the Bethe-Salpeter equation (on r2SCAN's bands, from HSE06's gap) run on SrLi2O2 in Pnma, gap: HSE06 finished: first optically allowed excitonic transition energy (using the HSE06 bandgap) = 5.39 eV
the Bethe-Salpeter equation (on r2SCAN's bands, from HSE06's gap) run on ZrNF in P21/c, gap: HSE06 finished: first optically allowed excitonic transition energy (using the HSE06 bandgap) = 3.34 eV
the Bethe-Salpeter equation (on r2SCAN's bands, from HSE06's gap) run on CsSnBr2Cl in Pnma, gap: HSE06 finished: first optically allowed excitonic transition energy (using the HSE06 bandgap) = 3.16 eV